crystal & space group & case & theory & QTAIM charge of the Cd atom with the defect in the -1 charge state [e] \\
\hline
tetragonal Al$_{2}$SbAs & P-4m2, tetragonal & Cd$_{\mathrm{Al}}$, an ordered alloy & r²SCAN+rVV10 & 0.42 \\